Calculations on PaAsTe [P4/nmm] with r2SCAN+D4 yield a magnetic moment of 0.0 μB/atom.
With r2SCAN meta-GGA, we obtain for LiTa2N3 [P6_3/mcm] a magnetic moment of 0.0 μB/atom.
Calculations on Cs4BeSb2 [R-3m] with r2SCAN+rVV10 yield a magnetic moment of 0.0 μB/atom.
With r2SCAN meta-GGA, we obtain for Ba6Mg11F34 [P-1] a magnetic moment of 0.0 μB/atom.
With r2SCAN meta-GGA, we obtain for NaHg7 [P-6m2] a magnetic moment of 0.0 μB/atom.
With r2SCAN+U, we obtain for tetragonal tungsten(VI) oxide [P4/ncc] a magnetic moment of 0.0 μB/atom.
In experiments on BiFeO3 (perovskite), the saturation moment per atom is 0.01 μB (in a saturating field, 5 K, weak ferromagnetism of canted antiferromagnet, epitaxial film, SQUID magnetometry). Calculations on BFO [Cc] with r2SCAN+U yield a magnetic moment of 0.0 μB/atom.
With HSE06 hybrid DFT, we obtain for zinc orthophosphate [P-1] a magnetic moment of 0.0 μB/atom.
With HSE06 hybrid DFT, we obtain for Mg3Al3N5 [R3m] a magnetic moment of 0.0 μB/atom.
Calculations on CeBi6O12 [P1] with r2SCANh yield a magnetic moment of 0.0 μB/atom.
With r2SCAN meta-GGA, we obtain for Pd2B2O5 [Pmma] a magnetic moment of 0.0 μB/atom.
Calculations on YAuO2 [P2/c] with r2SCAN meta-GGA yield a magnetic moment of 0.0 μB/atom.